First-principles data

Within WC, cubic Mn-Ir-Co-Pb compound MnIrCoPb in F4̄3m, cubic (at 12 GPa) is found to have a density of states within about 0.2 eV of the Fermi energy of 0.291 states/eV per atom, a mean carrier speed at the Fermi energy of 6.029 10⁵ m/s, a DOS spin polarization near EF of 80.39 % and a largest local spin magnetic moment μ_spin of 3.343 Bohr magnetons.